First-principles data

Ca$_2$Sr$_3$BaO$_6$ (C2/m) was studied in vdW-DF-cx (remark: doubtful: it includes the strain energy of another functional's geometry), where its enthalpy of mixing ΔH$_{mix}$ from the P4/mmm end members SrCaO$_2$ and BaSrO$_2$ equals 1.167 meV per atom.